Relaxed structures from a DFT study of Te on Si's site next to interstitial N in Si (Fd-3m)

They can include metastable forms and reference structures, such as a clean host or a free molecule. Learned potentials proposed many of the starting structures, and made any amorphous part.

A periodic cell (NSi255Te, charge +1), relaxed in HSE06:
257
Lattice="-10.8781 10.8781 10.8781 10.8781 -10.8781 10.8781 10.8781 10.8781 -10.8781" pbc="T T T"
Si 10.874 10.873 -10.874
Si 8.154 10.871 -8.156
Si 6.799 9.503 -6.799
Si 12.233 9.506 -6.81
Si 9.513 12.234 -6.8
Si 13.589 8.134 -5.461
Si 10.872 10.864 -5.455
Si 5.474 5.433 -5.379
Si 8.162 8.153 -5.433
Si 5.444 10.874 -5.438
Si 8.153 13.599 -5.443
Si 4.082 4.076 -4.052
Si 12.234 6.794 -4.08
Si 9.52 9.516 -4.079
Si 6.802 12.238 -4.078
Si 4.086 14.961 -4.075
Si 6.824 6.803 -4.044
Si 4.089 9.569 -4.022
Si 5.442 2.716 -2.702
Si 2.721 5.437 -2.697
Si 8.175 5.44 -2.697
Si 13.596 5.438 -2.72
Si 5.444 8.163 -2.702
Si 10.878 8.156 -2.718
Si 2.717 10.909 -2.682
Si 8.159 10.876 -2.718
Si 5.445 13.599 -2.716
Si 2.72 16.318 -2.72
Si 4.074 1.358 -1.352
Si 20.39 1.355 -1.35
Si 6.8 4.084 -1.352
Si 12.234 4.079 -1.363
Si 14.95 6.796 -1.355
Si 6.803 9.524 -1.35
Si 1.362 14.964 -1.355
Si 1.353 4.078 -1.348
Si 17.656 4.072 -1.337
Si 4.08 6.805 -1.348
Si 9.53 6.801 -1.347
Si 1.362 9.527 -1.34
Si 4.086 12.258 -1.337
Si 1.357 20.384 -1.347
Si 5.431 -0.001 0.004
Si 2.714 2.719 0.007
Si 8.159 2.726 0.004
Si 13.599 2.721 -0.007
Si 19.032 2.716 0.008
Si -0.004 5.438 0.011
Si 5.439 5.444 0.007
Si 10.889 5.442 0.006
Si 16.307 5.441 0.01
Si 2.72 8.162 0.011
Si 8.163 8.162 0.004
Si -0.001 10.881 0.01
Si 5.442 10.882 0.008
Si 2.717 13.607 0.01
Si 5.437 16.315 -0.007
Si 2.715 19.025 0.006
Si 9.323 -1.165 1.264
Si 1.353 1.358 1.361
Si 6.747 1.411 1.352
Si 12.234 1.37 1.357
Si 17.675 1.352 1.364
Si -1.366 4.078 1.366
Si 4.055 4.103 1.359
Si 9.521 4.087 1.358
Si 14.953 4.078 1.362
Si 1.345 6.813 1.365
Si 6.8 6.805 1.361
Si 12.247 6.802 1.364
Si 4.08 9.524 1.366
Si 9.523 9.524 1.359
Si 1.359 12.243 1.367
Si 6.806 12.239 1.364
Si 4.08 14.961 1.362
Si 1.356 17.667 1.364
Si 2.712 -0.004 2.717
Si 13.621 0.018 2.698
Si -0.006 2.717 2.721
Si 10.884 2.733 2.716
Si 16.319 2.722 2.716
Si 5.405 2.753 2.721
Si -2.723 5.441 2.722
Si 8.162 5.445 2.717
Si 13.61 5.445 2.72
Si 2.702 5.456 2.722
Si -0.015 8.172 2.721
Si 5.441 8.163 2.721
Si 10.885 8.164 2.713
Si 2.717 10.88 2.722
Si 8.165 10.881 2.722
Si -0.005 13.597 2.724
Si 5.436 13.595 2.716
Si -2.719 16.314 2.718
Si 2.713 16.304 2.72
Si -0.006 19.029 2.713
Si 8.07 0.088 2.754
Si 6.77 -1.359 4.075
Si 4.069 1.361 4.07
Si 9.517 1.388 4.075
Si 14.969 1.367 4.087
Si 1.353 4.081 4.076
Si 6.797 4.088 4.07
Si 12.256 4.084 4.071
Si -1.365 6.804 4.079
Si 4.077 6.805 4.076
Si 9.53 6.803 4.068
Si 1.354 9.523 4.079
Si 6.802 9.523 4.078
Si -1.371 12.243 4.08
Si 4.077 12.24 4.079
Si 1.355 14.949 4.087
Si 6.791 14.945 4.087
Si -1.362 17.674 4.078
Si 4.074 17.658 4.071
Si 9.4 -4.16 4.192
Si 15.016 -4.006 4.233
Si 12.318 -1.242 4.192
Si 5.424 -0.001 5.433
Si 2.714 2.718 5.429
Si 8.159 2.734 5.433
Si 13.604 2.725 5.441
Si -5.431 5.441 5.446
Si -0.005 5.441 5.435
Si 5.44 5.444 5.429
Si 10.902 5.447 5.417
Si -2.723 8.165 5.439
Si 2.717 8.163 5.435
Si 8.172 8.164 5.423
Si -0.007 10.881 5.439
Si 5.437 10.882 5.435
Si -2.738 13.606 5.429
Si 2.717 13.589 5.446
Si 8.162 13.591 5.441
Si -0.004 16.316 5.438
Si 5.433 16.31 5.441
Si 10.841 -5.451 5.538
Si 8.115 -2.691 5.478
Si 13.609 -2.683 5.538
Si 10.848 0.042 5.478
Si 6.775 -4.089 6.82
Si 12.227 -4.069 6.847
Si 4.073 -1.396 6.765
Si 9.517 -1.359 6.821
Si 1.358 1.339 6.77
Si 6.808 1.35 6.774
Si 12.247 1.383 6.82
Si -1.365 4.081 6.791
Si 4.086 4.072 6.78
Si 9.554 4.084 6.765
Si -4.07 6.801 6.807
Si 1.366 6.791 6.791
Si 6.819 6.8 6.77
Si 12.242 6.802 6.798
Si -1.36 9.518 6.799
Si 4.077 9.523 6.791
Si 9.52 9.516 6.799
Si -4.087 12.244 6.796
Si 1.356 12.228 6.807
Si 6.798 12.234 6.8
Si 4.075 14.95 6.804
Si -1.372 14.963 6.79
Si 9.467 -6.81 6.857
Si 2.711 -0.051 8.101
Si -0.009 2.692 8.116
Si 5.454 2.704 8.123
Si 2.73 5.428 8.141
Si 8.209 5.447 8.101
Si -5.449 8.162 8.145
Si 0.007 8.151 8.15
Si 5.465 8.167 8.116
Si -2.723 10.881 8.15
Si -0.004 13.607 8.145
Si 10.873 -8.164 8.176
Si 8.127 -5.437 8.196
Si 5.425 -2.719 8.165
Si 10.869 -2.711 8.193
Si 8.153 0.005 8.163
Si 10.877 2.733 8.165
Si -2.705 5.444 8.174
Si 10.879 8.158 8.16
Si -8.16 10.861 8.181
Si 2.714 10.863 8.174
Si 8.16 10.877 8.16
Si 5.437 13.591 8.162
Si 4.108 1.268 9.42
Si 6.889 4.05 9.42
Si 9.509 -4.082 9.538
Si 1.36 -1.362 9.515
Si 6.803 -1.369 9.519
Si -1.355 1.358 9.513
Si 9.527 1.355 9.519
Si 1.371 4.019 9.458
Si -4.07 4.08 9.522
Si -6.8 6.802 9.515
Si -1.319 6.794 9.535
Si 4.139 6.787 9.458
Si 9.519 6.798 9.515
Si -4.096 9.526 9.5
Si 1.363 9.477 9.535
Si 6.799 9.513 9.513
Si 4.078 12.227 9.522
Si -1.368 12.254 9.5
Si 2.745 2.594 10.74
Si 5.564 5.413 10.74
Si 2.719 -2.717 10.878
Si 8.155 -2.72 10.888
Si 0.004 0.006 10.878
Si 5.444 -0.011 10.868
Si -2.712 2.717 10.88
Si 8.169 2.714 10.868
Si 0.032 5.37 10.853
Si 10.875 5.439 10.878
Si -2.743 8.149 10.851
Si 2.787 8.126 10.853
Si 8.152 8.153 10.878
Si 0.009 10.901 10.851
Si 5.441 10.87 10.88
Si 4.169 3.988 11.926
Si 1.821 6.337 12.021
Si 6.793 -4.079 12.245
Si 4.082 -1.36 12.236
Si 9.503 -1.345 12.243
Si 1.387 1.361 12.223
Si 6.773 1.385 12.228
Si -1.339 4.066 12.243
Si 9.518 4.076 12.236
Si -4.09 6.802 12.235
Si 6.797 6.771 12.223
Si -6.807 9.515 12.236
Si 4.092 9.496 12.243
Si 9.512 9.513 12.237
N 3.021 5.137 12.461
Te -0.029 8.187 13.495
Si 5.439 -2.715 13.602
Si 2.722 -0.001 13.596
Si 8.137 0.02 13.592
Si 0.026 2.718 13.602
Si 5.387 2.771 13.561
Si -2.739 5.415 13.576
Si 5.44 8.132 13.602
Si -5.454 8.152 13.594
Si 2.516 5.642 14.042
Si 4.067 1.381 14.943
Si 6.777 4.091 14.943
Si 6.796 -6.798 14.957
Si 4.086 -4.076 14.965
Si 1.362 -1.358 14.956
Si 6.793 -1.349 14.958
Si -1.345 1.359 14.957
Si 1.285 4.02 15.111
Si 2.72 -2.716 16.316
Si 0.005 -0.004 16.323
Si 5.43 0.018 16.307
Si 2.725 2.684 16.377
Si 4.073 -1.348 17.668
Si 1.354 1.334 17.712

A periodic cell (NSi255Te, charge +1), relaxed in DD-r2SCAN (8.5% exact exchange):
257
Lattice="-10.8755 10.8755 10.8755 10.8755 -10.8755 10.8755 10.8755 10.8755 -10.8755" pbc="T T T"
Si 8.153 10.867 -8.155
Si 6.798 9.499 -6.799
Si 12.231 9.503 -6.81
Si 9.511 12.23 -6.8
Si 13.587 8.132 -5.461
Si 10.871 10.86 -5.455
Si 5.473 5.431 -5.379
Si 8.161 8.15 -5.433
Si 5.444 10.871 -5.437
Si 8.153 13.594 -5.443
Si 4.082 4.074 -4.052
Si 12.232 6.791 -4.08
Si 9.518 9.513 -4.079
Si 6.802 12.234 -4.078
Si 4.086 14.956 -4.075
Si 6.823 6.801 -4.044
Si 4.09 9.565 -4.022
Si 5.442 2.714 -2.703
Si 2.721 5.435 -2.698
Si 8.174 5.438 -2.697
Si 13.594 5.435 -2.721
Si 5.444 8.16 -2.702
Si 10.877 8.154 -2.719
Si 2.717 10.905 -2.683
Si 8.159 10.872 -2.719
Si 5.445 13.595 -2.717
Si 2.721 16.313 -2.721
Si 4.074 1.357 -1.353
Si 20.386 1.353 -1.351
Si 6.799 4.082 -1.353
Si 12.232 4.077 -1.364
Si 14.947 6.793 -1.356
Si 6.803 9.521 -1.351
Si 1.363 14.96 -1.356
Si 1.353 4.076 -1.349
Si 17.653 4.07 -1.339
Si 4.08 6.803 -1.349
Si 9.529 6.799 -1.348
Si 1.363 9.524 -1.341
Si 4.086 12.254 -1.339
Si 1.357 20.378 -1.348
Si 5.431 -0.002 0.002
Si 2.714 2.718 0.006
Si 8.158 2.725 0.002
Si 13.597 2.719 -0.008
Si 19.028 2.714 0.007
Si -0.003 5.436 0.009
Si 5.438 5.442 0.006
Si 10.888 5.44 0.005
Si 16.304 5.439 0.009
Si 2.72 8.159 0.009
Si 8.163 8.159 0.003
Si 0.001 10.878 0.009
Si 5.442 10.879 0.007
Si 2.717 13.603 0.009
Si 5.437 16.31 -0.008
Si 2.716 19.019 0.005
Si -0.003 21.744 0.003
Si 9.32 -1.164 1.259
Si 1.354 1.356 1.36
Si 6.746 1.41 1.351
Si 12.232 1.368 1.355
Si 17.671 1.351 1.362
Si -1.364 4.075 1.364
Si 4.055 4.101 1.357
Si 9.52 4.085 1.356
Si 14.951 4.076 1.36
Si 1.346 6.81 1.363
Si 6.8 6.802 1.36
Si 12.245 6.799 1.362
Si 4.081 9.52 1.364
Si 9.522 9.521 1.357
Si 1.359 12.239 1.365
Si 6.805 12.235 1.362
Si 4.08 14.956 1.36
Si 1.357 17.662 1.362
Si 2.713 -0.005 2.714
Si 13.619 0.017 2.697
Si -0.005 2.715 2.719
Si 10.883 2.732 2.714
Si 16.317 2.721 2.714
Si 5.404 2.752 2.719
Si -2.721 5.439 2.72
Si 8.161 5.443 2.714
Si 13.608 5.442 2.718
Si 2.702 5.454 2.72
Si -0.014 8.17 2.719
Si 5.441 8.161 2.719
Si 10.883 8.161 2.711
Si 2.717 10.877 2.72
Si 8.165 10.878 2.72
Si -0.004 13.593 2.722
Si 5.435 13.59 2.714
Si -2.718 16.309 2.716
Si 2.714 16.299 2.718
Si -0.005 19.024 2.711
Si 8.069 0.087 2.751
Si 6.77 -1.36 4.073
Si 4.069 1.36 4.068
Si 9.516 1.386 4.073
Si 14.967 1.366 4.085
Si 1.354 4.079 4.074
Si 6.796 4.087 4.068
Si 12.254 4.082 4.069
Si -1.364 6.802 4.077
Si 4.077 6.802 4.074
Si 9.529 6.801 4.066
Si 1.354 9.52 4.077
Si 6.802 9.52 4.075
Si -1.37 12.239 4.078
Si 4.077 12.235 4.077
Si 1.356 14.945 4.084
Si 6.79 14.94 4.085
Si -1.361 17.669 4.076
Si 4.074 17.653 4.069
Si 9.396 -4.162 4.192
Si 15.013 -4.007 4.23
Si 12.318 -1.24 4.192
Si 5.424 -0.002 5.43
Si 2.714 2.716 5.426
Si 8.158 2.732 5.43
Si 13.602 2.724 5.439
Si -5.429 5.439 5.443
Si -0.004 5.439 5.432
Si 5.44 5.442 5.426
Si 10.9 5.444 5.415
Si -2.721 8.162 5.436
Si 2.717 8.16 5.432
Si 8.171 8.161 5.42
Si -0.006 10.877 5.436
Si 5.437 10.879 5.432
Si -2.737 13.602 5.426
Si 2.717 13.585 5.443
Si 8.161 13.587 5.438
Si -0.003 16.311 5.435
Si 5.432 16.305 5.439
Si 10.84 -5.451 5.535
Si 8.114 -2.692 5.476
Si 13.607 -2.684 5.535
Si 10.848 0.042 5.476
Si 6.774 -4.089 6.818
Si 12.225 -4.069 6.844
Si 4.073 -1.396 6.762
Si 9.516 -1.36 6.818
Si 1.358 1.337 6.766
Si 6.808 1.348 6.771
Si 12.245 1.382 6.818
Si -1.363 4.079 6.788
Si 4.087 4.069 6.776
Si 9.552 4.083 6.762
Si -4.068 6.799 6.804
Si 1.367 6.789 6.787
Si 6.819 6.798 6.766
Si 12.24 6.8 6.795
Si -1.358 9.514 6.796
Si 4.077 9.519 6.788
Si 9.519 9.513 6.796
Si -4.085 12.241 6.792
Si 1.357 12.224 6.804
Si 6.797 12.229 6.797
Si 4.075 14.945 6.801
Si -1.37 14.958 6.787
Si 9.466 -6.809 6.853
Si 2.712 -0.052 8.098
Si -0.008 2.691 8.113
Si 5.454 2.702 8.119
Si 2.731 5.425 8.137
Si 8.208 5.444 8.098
Si 0.008 8.148 8.147
Si -5.447 8.159 8.141
Si 5.465 8.164 8.113
Si -2.721 10.877 8.146
Si -0.003 13.603 8.141
Si 10.872 -8.164 8.173
Si 8.127 -5.437 8.193
Si 5.424 -2.72 8.162
Si 10.867 -2.711 8.189
Si 8.152 0.004 8.16
Si 10.876 2.732 8.162
Si -2.703 5.441 8.17
Si 10.878 8.155 8.157
Si -8.157 10.858 8.178
Si 2.715 10.859 8.17
Si 8.159 10.873 8.156
Si 5.436 13.587 8.159
Si 4.108 1.267 9.416
Si 6.889 4.048 9.416
Si 9.508 -4.082 9.534
Si 1.361 -1.362 9.511
Si 6.802 -1.37 9.515
Si -1.354 1.357 9.51
Si 9.526 1.354 9.515
Si 1.372 4.016 9.454
Si -4.067 4.078 9.518
Si -6.797 6.799 9.511
Si -1.318 6.792 9.531
Si 4.14 6.784 9.454
Si 9.518 6.795 9.511
Si -4.095 9.523 9.496
Si 1.364 9.474 9.531
Si 6.799 9.51 9.51
Si 4.078 12.223 9.518
Si -1.366 12.251 9.496
Si 2.746 2.592 10.736
Si 5.564 5.41 10.736
Si 0.034 5.368 10.849
Si -2.742 8.147 10.846
Si 2.788 8.122 10.849
Si 0.009 10.898 10.846
Si 2.719 -2.717 10.874
Si 8.154 -2.72 10.884
Si 0.006 0.005 10.874
Si 5.443 -0.012 10.864
Si -2.71 2.715 10.876
Si 8.168 2.713 10.864
Si 10.873 5.437 10.874
Si 8.151 8.15 10.874
Si 5.441 10.866 10.876
Si 4.169 3.987 11.921
Si 1.82 6.336 12.019
Si 6.793 -4.079 12.24
Si 4.082 -1.36 12.232
Si 9.501 -1.345 12.238
Si 1.388 1.36 12.219
Si 6.772 1.384 12.224
Si -1.336 4.065 12.239
Si 9.517 4.074 12.232
Si -4.087 6.799 12.231
Si 6.796 6.768 12.219
Si -6.804 9.512 12.232
Si 4.091 9.492 12.239
Si 9.511 9.509 12.232
N 3.021 5.135 12.454
Te -0.03 8.186 13.492
Si 5.439 -2.715 13.597
Si 2.723 -0.002 13.591
Si 8.136 0.02 13.588
Si 0.027 2.718 13.597
Si 5.386 2.77 13.557
Si -2.737 5.412 13.573
Si -5.451 8.149 13.59
Si 5.438 8.129 13.597
Si 2.52 5.636 14.036
Si 4.067 1.38 14.939
Si 6.776 4.089 14.939
Si 6.796 -6.797 14.952
Si 4.087 -4.076 14.96
Si 1.363 -1.359 14.951
Si 6.793 -1.349 14.953
Si -1.343 1.358 14.952
Si 1.288 4.019 15.106
Si 2.72 -2.716 16.31
Si 0.006 -0.005 16.318
Si 5.43 0.017 16.302
Si 2.725 2.683 16.372
Si 4.073 -1.349 17.662
Si 1.355 1.333 17.707

A periodic cell (NSi255Te, charge +1), relaxed in r2SCAN:
257
Lattice="-10.8885 10.8885 10.8885 10.8885 -10.8885 10.8885 10.8885 10.8885 -10.8885" pbc="T T T"
Si 8.163 10.88 -8.165
Si 6.806 9.51 -6.807
Si 12.246 9.514 -6.818
Si 9.523 12.244 -6.808
Si 13.604 8.141 -5.467
Si 10.884 10.873 -5.462
Si 5.48 5.437 -5.385
Si 8.17 8.159 -5.439
Si 5.451 10.884 -5.444
Si 8.162 13.611 -5.45
Si 4.087 4.079 -4.057
Si 12.247 6.799 -4.085
Si 9.53 9.524 -4.084
Si 6.81 12.249 -4.083
Si 4.091 14.974 -4.08
Si 6.832 6.809 -4.049
Si 4.095 9.577 -4.026
Si 5.448 2.717 -2.706
Si 2.725 5.441 -2.701
Si 8.184 5.444 -2.7
Si 13.61 5.442 -2.724
Si 5.451 8.17 -2.705
Si 10.89 8.163 -2.722
Si 2.721 10.918 -2.686
Si 8.168 10.885 -2.722
Si 5.451 13.611 -2.72
Si 2.724 16.333 -2.724
Si 4.078 1.358 -1.354
Si 20.411 1.355 -1.352
Si 1.355 4.081 -1.35
Si 6.807 4.087 -1.354
Si 12.247 4.082 -1.366
Si 4.085 6.811 -1.35
Si 14.965 6.801 -1.357
Si 6.811 9.532 -1.352
Si 1.364 14.978 -1.357
Si 17.674 4.075 -1.34
Si 9.54 6.807 -1.349
Si 1.364 9.535 -1.343
Si 4.091 12.269 -1.34
Si 1.359 20.403 -1.349
Si 5.437 -0.002 0.002
Si 2.718 2.721 0.006
Si 8.168 2.728 0.002
Si 13.613 2.722 -0.008
Si 19.051 2.717 0.007
Si -0.003 5.442 0.009
Si 5.445 5.448 0.006
Si 10.901 5.447 0.005
Si 16.324 5.445 0.009
Si 2.723 8.169 0.009
Si 8.173 8.169 0.003
Si 0 10.891 0.009
Si 5.449 10.892 0.007
Si 2.721 13.619 0.009
Si 5.444 16.33 -0.008
Si 2.719 19.042 0.005
Si -0.003 21.77 0.003
Si 9.33 -1.164 1.259
Si 1.355 1.358 1.361
Si 6.754 1.411 1.352
Si 12.247 1.369 1.357
Si 17.693 1.352 1.364
Si -1.366 4.08 1.365
Si 4.059 4.106 1.359
Si 9.531 4.09 1.358
Si 14.968 4.081 1.361
Si 1.347 6.819 1.364
Si 6.808 6.811 1.361
Si 12.26 6.807 1.364
Si 4.085 9.532 1.365
Si 9.534 9.532 1.359
Si 1.361 12.253 1.366
Si 6.813 12.25 1.364
Si 4.085 14.974 1.361
Si 1.358 17.683 1.364
Si 2.716 -0.005 2.718
Si 13.636 0.018 2.701
Si -0.005 2.718 2.722
Si 10.896 2.735 2.717
Si 16.336 2.724 2.717
Si 5.411 2.755 2.722
Si -2.724 5.445 2.723
Si 8.171 5.45 2.718
Si 13.624 5.449 2.721
Si 2.706 5.46 2.723
Si -0.014 8.179 2.723
Si 5.447 8.17 2.722
Si 10.896 8.171 2.714
Si 2.721 10.89 2.723
Si 8.174 10.891 2.723
Si -0.004 13.609 2.725
Si 5.442 13.606 2.717
Si -2.721 16.328 2.719
Si 2.717 16.318 2.721
Si -0.005 19.046 2.714
Si 8.079 0.087 2.754
Si 6.778 -1.362 4.078
Si 4.074 1.361 4.073
Si 9.528 1.388 4.078
Si 14.985 1.368 4.09
Si 1.355 4.084 4.078
Si 6.804 4.091 4.073
Si 12.269 4.087 4.074
Si -1.365 6.81 4.082
Si 4.082 6.811 4.078
Si 9.54 6.809 4.07
Si 1.356 9.531 4.082
Si 6.81 9.532 4.08
Si -1.372 12.254 4.083
Si 4.082 12.25 4.082
Si 1.358 14.963 4.089
Si 6.798 14.957 4.09
Si -1.363 17.69 4.08
Si 4.079 17.674 4.074
Si 9.407 -4.169 4.198
Si 15.031 -4.011 4.236
Si 12.335 -1.241 4.198
Si 5.43 -0.002 5.437
Si 2.718 2.719 5.433
Si 8.168 2.736 5.437
Si 13.618 2.727 5.445
Si -5.435 5.446 5.449
Si -0.004 5.445 5.438
Si 5.447 5.448 5.433
Si 10.913 5.451 5.421
Si -2.725 8.172 5.442
Si 2.72 8.169 5.438
Si 8.181 8.17 5.427
Si -0.006 10.89 5.442
Si 5.444 10.892 5.439
Si -2.74 13.618 5.433
Si 2.72 13.601 5.449
Si 8.17 13.603 5.445
Si -0.003 16.331 5.441
Si 5.439 16.325 5.445
Si 10.852 -5.458 5.543
Si 8.124 -2.695 5.482
Si 13.623 -2.686 5.543
Si 10.861 0.042 5.482
Si 6.782 -4.094 6.826
Si 4.078 -1.398 6.77
Si 9.528 -1.362 6.826
Si 1.36 1.339 6.775
Si 6.816 1.35 6.779
Si 12.26 1.383 6.826
Si -1.365 4.084 6.796
Si 4.092 4.074 6.784
Si 9.563 4.087 6.77
Si -4.073 6.807 6.812
Si 1.368 6.797 6.795
Si 6.827 6.806 6.775
Si 12.255 6.808 6.803
Si -1.36 9.526 6.805
Si 4.082 9.531 6.796
Si 9.53 9.524 6.804
Si 1.359 12.239 6.812
Si 6.805 12.244 6.805
Si -4.09 12.255 6.801
Si -1.372 14.976 6.795
Si 4.08 14.963 6.809
Si 9.477 -6.818 6.862
Si 12.239 -4.074 6.853
Si 2.715 -0.052 8.108
Si -0.008 2.694 8.122
Si 5.46 2.705 8.129
Si 2.734 5.432 8.146
Si 8.218 5.451 8.108
Si 5.472 8.174 8.122
Si 10.885 -8.174 8.183
Si 8.137 -5.443 8.203
Si 5.431 -2.723 8.172
Si 10.88 -2.714 8.199
Si 8.162 0.004 8.17
Si 10.889 2.735 8.172
Si -2.707 5.448 8.18
Si -5.454 8.168 8.151
Si 0.008 8.158 8.156
Si 10.891 8.165 8.166
Si -8.167 10.87 8.188
Si -2.725 10.89 8.156
Si 2.718 10.872 8.18
Si 8.169 10.886 8.166
Si -0.003 13.62 8.151
Si 5.443 13.603 8.169
Si 4.113 1.269 9.428
Si 6.897 4.053 9.428
Si 9.519 -4.087 9.546
Si 1.362 -1.364 9.523
Si 6.811 -1.372 9.527
Si -1.355 1.359 9.521
Si 9.537 1.355 9.527
Si 1.374 4.021 9.465
Si -4.072 4.083 9.53
Si -6.805 6.807 9.523
Si -1.32 6.8 9.542
Si 4.144 6.792 9.465
Si 9.53 6.803 9.523
Si -4.1 9.534 9.507
Si 1.366 9.485 9.542
Si 6.807 9.521 9.521
Si 4.082 12.238 9.53
Si -1.368 12.266 9.507
Si 2.749 2.595 10.749
Si 5.571 5.417 10.749
Si 2.723 -2.72 10.887
Si 8.163 -2.723 10.897
Si 0.006 0.005 10.887
Si 5.45 -0.012 10.877
Si -2.713 2.719 10.889
Si 8.177 2.716 10.877
Si 0.034 5.374 10.861
Si 10.886 5.443 10.887
Si 2.792 8.132 10.861
Si -2.746 8.157 10.859
Si 8.161 8.16 10.887
Si 0.009 10.912 10.859
Si 5.447 10.879 10.889
Si 4.175 3.991 11.935
Si 1.821 6.345 12.033
Si 4.087 -1.362 12.246
Si 1.39 1.362 12.234
Si 6.78 1.386 12.239
Si 9.528 4.079 12.246
Si -4.092 6.807 12.245
Si 6.804 6.776 12.234
Si -6.812 9.523 12.246
Si 9.522 9.52 12.247
Si 6.801 -4.084 12.255
Si 9.513 -1.347 12.253
Si -1.338 4.07 12.253
Si 4.096 9.504 12.253
N 3.024 5.142 12.47
Te -0.025 8.191 13.503
Si 5.445 -2.719 13.613
Si 2.726 -0.002 13.607
Si 8.146 0.02 13.604
Si 0.027 2.721 13.613
Si 5.392 2.773 13.573
Si -2.74 5.418 13.589
Si 5.445 8.138 13.613
Si -5.457 8.158 13.606
Si 2.522 5.643 14.057
Si 6.804 -6.805 14.97
Si 4.091 -4.081 14.978
Si 1.364 -1.36 14.969
Si 6.801 -1.351 14.971
Si -1.345 1.359 14.97
Si 4.072 1.382 14.957
Si 6.784 4.094 14.957
Si 1.289 4.023 15.125
Si 2.723 -2.72 16.33
Si 0.006 -0.005 16.337
Si 5.436 0.017 16.321
Si 2.729 2.685 16.392
Si 4.078 -1.351 17.683
Si 1.357 1.334 17.728
